Simulation summary

We ran HISS on a beryllium substitutional on gallium complexed with an arsenic vacancy in zinc-blende gallium arsenide (space group F-43m, #216) (net spin 1 μB at charge -1 and 0 μB at charge -2) (remark: one charge is never the lowest (negative U); the pair isn't bound at some charges) and found that its ΔQ (-1/-2) is 9.47 amu^½ Å and its largest single-atom relaxation between charge states -1 and -2 is 0.89 Å.
When a rhenium substitutional on magnesium in B1 magnesium oxide (net spin 2 μB at charge +3 and 3 μB at charge +2) is calculated with DFT (r2SCAN), the ΔQ (+3/+2) is 1.01 amu^½ Å and the largest single-atom relaxation between charge states +3 and +2 is 0.09 Å.
When an interstitial H atom near the interface of HfO2 with GaAs(110) (1.7 Å into the amorphous HfO2 from interface 2, the lower (110) face of GaAs against HfO2, bonded to 1 O at charge +1, bonded to 1 Ga + 1 Hf at charge -1) is calculated with hybrid DFT (HSE06) (remark: one site in one model; a metastable level; the H stays a proton, with its electrons on the stack's own atoms; its depth differs with its charge; this method missed its lab check; includes rebonding), the ΔQ (0/-1) is 7.1 amu^½ Å.
When Cu on Si's site in Si2N2O (space group Cmc21) (net spin 2 μB at charge -1 and 1 μB at charge -2) is calculated with hybrid DFT (HSE06), the ΔQ (-1/-2) is 1.19 amu^½ Å and the largest single-atom relaxation between charge states -1 and -2 is 0.10 Å.
We ran HISS on a silver substitutional on gallium in zinc-blende gallium phosphide (net spin 1 μB at charge -1 and 0 μB at charge -2) and found that its ΔQ (-1/-2) is 1.78 amu^½ Å and its largest single-atom relaxation between charge states -1 and -2 is 0.07 Å.
When B on Al's site next to a vacancy of N in wurtzite AlN (space group P63mc) (net spin 1 μB at charge -2 and 0 μB at charge -3, in a metastable form at charge -2) is calculated with DD-r2SCAN (remark: it has rearranged away from the named sites; one charge is never the lowest (negative U); the same atoms are lower as another defect), the ΔQ (-2/-3) is 1.89 amu^½ Å and the largest single-atom relaxation between charge states -2 and -3 is 0.26 Å.
We ran HSE06+D3(BJ) on a vacancy on a W site near the interface of amorphous Al2O3 on monolayer WSe2 (3.2 Å into the monolayer WSe2 from interface 2, at a site bonded to 6 Se) (remark: one site in one model; includes a wider rearrangement of the stack; the carrier is trapped on other atoms nearby; not converged with the cell's size; a broken-symmetry spin state; this method missed its lab check; includes rebonding) and found that its ΔQ (-1/-3) is 8.5 amu^½ Å.
We ran hybrid DFT (HSE06) on a nickel substitutional on zirconium in monoclinic zirconia (space group P2_1/c, #14) (net spin 1 μB at charge +1 and 2 μB at charge 0) (remark: the same atoms are lower as another defect) and found that its ΔQ (+1/0) is 2.02 amu^½ Å and its largest single-atom relaxation between charge states +1 and 0 is 0.28 Å.
We ran hybrid DFT (HSE06) on Co on La's site in hexagonal La2O3 (space group P-3m1) (net spin 5 μB at charge +3 and 6 μB at charge +2) (remark: the same atoms are lower as another defect; may be a broken-symmetry spin state; the spin is unsure) and found that its ΔQ (+3/+2) is 4.51 amu^½ Å and its largest single-atom relaxation between charge states +3 and +2 is 0.43 Å.
We ran hybrid DFT (HSE06) on nitrogen on the oxygen site near the interface of a-HfO2 on a-In3GaZn2O8 (6.4 Å into the amorphous In3GaZn2O8 from interface 1, at a site bonded to 1 Ga + 2 In + 1 Zn) (remark: one site in one model; the glass itself may hold the carrier; includes a wider rearrangement of the stack; not converged with the cell's size; its depth differs with its charge; this method missed its lab check; includes rebonding) and found that its ΔQ (+4/+2) is 19.5 amu^½ Å.
When an S vacancy near the interface between amorphous HfO2 and monolayer WS2, HfO2 on top (1.5 Å into the monolayer WS2 from interface 1, at a site bonded to 3 W) is calculated with HSE06+D3(BJ) (remark: one site in one model; this method missed its lab check), the ΔQ (0/-1) is 1.9 amu^½ Å.
When a lutetium substitutional on hafnium complexed with a lutetium substitutional on hafnium in baddeleyite-type hafnium oxide (net spin 0 μB at charge 0 and 1 μB at charge -1, in a metastable form at charge -1) is calculated with DD-r2SCAN (remark: one charge is never the lowest (negative U)), the ΔQ (0/-1) is 7.64 amu^½ Å and the largest single-atom relaxation between charge states 0 and -1 is 1.51 Å.
We ran hybrid DFT (HSE06) on a boron substitutional on gallium complexed with a lithium substitutional on gallium in hexagonal gallium nitride (net spin 1 μB at charge -1 and 0 μB at charge -2) and found that its ΔQ (-1/-2) is 1.71 amu^½ Å and its largest single-atom relaxation between charge states -1 and -2 is 0.25 Å.
We ran DD-r2SCAN on a selenium substitutional on oxygen in monoclinic gallium oxide (on the O site with 4 Ga neighbours at a mean 2.01 Å, net spin 1 μB at charge +5 and 0 μB at charge +4) (remark: it has rearranged away from the named sites; one charge is never the lowest (negative U); an unsure charge correction) and found that its ΔQ (+5/+4) is 3.11 amu^½ Å and its largest single-atom relaxation between charge states +5 and +4 is 0.20 Å.
When N on O's site next to a vacancy of Zn in InGaZnO4 (space group P2/m) (with its cations ordered, on the O site with 2 Ga + 2 Zn neighbours at a mean 2.03 Å, net spin 0 μB at charge -1 and 1 μB at charge -2, in a metastable form at charge -1) is calculated with HISS (remark: one charge is never the lowest (negative U); a lower electronic state was found), the ΔQ (-1/-2) is 2.33 amu^½ Å and the largest single-atom relaxation between charge states -1 and -2 is 0.13 Å.
When a phosphorus substitutional on oxygen in wurtzite zinc oxide (space group P6_3mc, #186) (net spin 0 μB at charge +3 and 1 μB at charge +2, in a metastable form at charge +3) is calculated with hybrid DFT (HSE06) (remark: the same atoms are lower as another defect; it has rearranged away from the named sites; one charge is never the lowest (negative U)), the ΔQ (+3/+2) is 17.58 amu^½ Å and the largest single-atom relaxation between charge states +3 and +2 is 1.76 Å.
We ran HISS on N on O's site next to interstitial H in bixbyite In2O3 (space group Ia-3) (net spin 1 μB at charge +1 and 0 μB at charge 0, in a metastable form at charge 0) (remark: one charge is never the lowest (negative U)) and found that its ΔQ (+1/0) is 3.01 amu^½ Å and its largest single-atom relaxation between charge states +1 and 0 is 0.27 Å.
We ran DFT (r2SCAN) on an arsenic substitutional on aluminum in alpha-alumina (net spin 0 μB at charge -2 and 1 μB at charge -3) (remark: one charge is never the lowest (negative U)) and found that its ΔQ (-2/-3) is 3.11 amu^½ Å and its largest single-atom relaxation between charge states -2 and -3 is 0.27 Å.
When interstitial H in wurtzite BeO (space group P63mc) (net spin 0 μB at charge +1 and 1 μB at charge 0, in a metastable form at charge +1) is calculated with HISS (remark: one charge is never the lowest (negative U)), the ΔQ (+1/0) is 1.62 amu^½ Å and the largest single-atom relaxation between charge states +1 and 0 is 0.87 Å.
We ran hybrid DFT (HSE06) on S on Si's site next to Sb on Si's site in diamond cubic Si (space group Fd-3m) (net spin 0 μB at charge +1 and 1 μB at charge 0) (remark: it has rearranged away from the named sites; depends on the cell's size) and found that its ΔQ (+1/0) is 0.54 amu^½ Å and its largest single-atom relaxation between charge states +1 and 0 is 0.06 Å.
When a vacancy on an O site near the interface of SiO2 with polar-face 4H-SiC (structure model 3) (5.3 Å into the amorphous SiO2 from interface 1, the Si face, (0001), of 4H-SiC against SiO2, at a site bonded to 2 Si) is calculated with hybrid DFT (HSE06) (remark: one site in one model; not converged with the cell's size; this method missed its lab check; includes rebonding), the ΔQ (+2/0) is 18.4 amu^½ Å.
We ran hybrid DFT (HSE06) on Nb on In's site in zinc-blende InP (space group F-43m) (net spin 1 μB at charge +1 and 2 μB at charge 0) and found that its ΔQ (+1/0) is 1.41 amu^½ Å and its largest single-atom relaxation between charge states +1 and 0 is 0.05 Å.
When a sulfur substitutional on oxygen in ordered Hf0.5Zr0.5O2 (space group Pc, #7) (on the O site with 1 Hf + 2 Zr neighbours at a mean 2.11 Å, net spin 0 μB at charge 0 and 1 μB at charge -1, in a metastable form at charge 0) is calculated with HISS, the ΔQ (0/-1) is 1.72 amu^½ Å and the largest single-atom relaxation between charge states 0 and -1 is 0.16 Å.
When a tin substitutional on yttrium in bixbyite yttrium oxide (on the Y site with 6 O neighbours at a mean 2.28 Å, net spin 1 μB at charge -2 and 0 μB at charge -3) is calculated with hybrid DFT (HSE06) (remark: one charge is never the lowest (negative U)), the ΔQ (-2/-3) is 2.29 amu^½ Å and the largest single-atom relaxation between charge states -2 and -3 is 0.17 Å.
We ran HISS on a titanium substitutional on silicon complexed with a hydrogen interstitial defect in 4H-silicon carbide (on the quasi-cubic site of Si, net spin 1 μB at charge 0 and 0 μB at charge -1, in a metastable form at charge 0) (remark: one charge is never the lowest (negative U)) and found that its ΔQ (0/-1) is 4.48 amu^½ Å and its largest single-atom relaxation between charge states 0 and -1 is 1.57 Å.
When interstitial H near the interface of amorphous Al2O3 on SnO(001) (0.4 Å into the amorphous Al2O3 from interface 1, bonded to 1 O at charge +1, bonded to 1 Sn at charge -1) is calculated with HSE06+D3(BJ) (remark: one site in one model; one charge is only metastable; its depth differs with its charge; this method missed its lab check; includes rebonding), the ΔQ (+1/-1) is 15.0 amu^½ Å.
When interstitial O near the interface of Al2O3 on As-terminated In0.5Ga0.5As(001) (0.4 Å into the In0.5Ga0.5As from interface 1, the upper As-terminated (001) face of In0.5Ga0.5As against Al2O3, bonded to 3 Al at charge 0, bonded to 3 Al at charge -2) is calculated with hybrid DFT (HSE06) (remark: one site in one model; one charge is only metastable; the defect moves or rebonds away from this site; its depth differs with its charge; this method missed its lab check; includes rebonding), the ΔQ (0/-1) is 18.8 amu^½ Å.
When vanadium (V, which isn't a vacancy) on Ti's site in rutile TiO2 (space group P42/mnm) (net spin 0 μB at charge +1 and 1 μB at charge 0) is calculated with hybrid DFT (HSE06) (remark: depends on the cell's size), the ΔQ (+1/0) is 3.46 amu^½ Å and the largest single-atom relaxation between charge states +1 and 0 is 0.20 Å.
When interstitial O near SiO2-covered polar faces of GaN (0.2 Å into the GaN from interface 1, the Ga face, (0001), of GaN against SiO2, bonded to 2 Ga + 1 N at charge +2, bonded to 3 Ga at charge -2) is calculated with hybrid DFT (HSE06) (remark: one site in one model; this method missed its lab check; includes rebonding), the ΔQ (0/-2) is 10.5 amu^½ Å.
When Si on N's site next to interstitial H in β-Si3N4 (space group P63/m) (on the N site with 3 Si neighbours at a mean 1.74 Å, net spin 0 μB at charge +2 and 1 μB at charge +1, in a metastable form at charge +2) is calculated with DD-r2SCAN (remark: one charge is never the lowest (negative U); the pair isn't bound at some charges), the ΔQ (+2/+1) is 2.90 amu^½ Å and the largest single-atom relaxation between charge states +2 and +1 is 0.37 Å.
We ran DD-r2SCAN on a nitrogen substitutional on oxygen in α-quartz germanium dioxide (net spin 1 μB at charge 0 and 0 μB at charge -1) and found that its ΔQ (0/-1) is 2.62 amu^½ Å and its largest single-atom relaxation between charge states 0 and -1 is 0.17 Å.
We ran hybrid DFT (HSE06) on B on C's site next to a vacancy of C in C (space group Fd-3m) (net spin 2 μB at charge -1 and 1 μB at charge -2) (remark: the pair isn't bound at some charges) and found that its ΔQ (-1/-2) is 0.61 amu^½ Å and its largest single-atom relaxation between charge states -1 and -2 is 0.12 Å.